First-principles data

Ca₄YAsS₄ [#71], carriers: holes
functional: HSE06
hole mass in HSE06, in the lightest direction: 0.26 mₑ
hole mass in HSE06, in the heaviest direction: 5.36 mₑ
assured density-of-states mass of the holes in HSE06: 0.80 mₑ
complexity factor of the holes in HSE06: 1.8
assured complexity factor of the holes in HSE06: 1.8
least vertical distance from the holes' band to the next, near its edge, in HSE06: 0.68 eV

K4CaI6 [R-3c]
functional: r2SCAN+rVV10
shear modulus: 7 GPa
Young's modulus: 19 GPa